DFT results

| compound | symmetry | functional | enthalpy of formation [eV/atom] |
|---|---|---|---|
| LaPt2B (lanthanum platinum boride) | No. 180 | DFT (PBE) | -0.92 |
| Fe4Al3CrO12 (iron aluminum chromium oxide) | No. 146 | r2SCAN+U | -2.40 |
| B1 Ca1 Li1 O3 | No. 174 | r2SCAN meta-GGA | -2.83 |
| LiTiRuGa intermetallic | No. 216 | r2SCAN meta-GGA | -0.42 |